DFT results

S occupying Si sites at the coincidence-lattice interface of tetragonal MoSi₂(110) against N-terminated TiN(111) (solute on an Si site 1.8 Å from the interface, one per 0.71 nm², 4:9 cell match, 0.1° rotation, TiN strain 0.9% and 0.6%) was studied in DFT (r2SCAN) (remark: not checked against measurements; an idealized interface, with no sites tried inside the TiN), where its segregation energy from a substitutional site in bulk MoSi2 (negative if bound) equals -0.65 eV.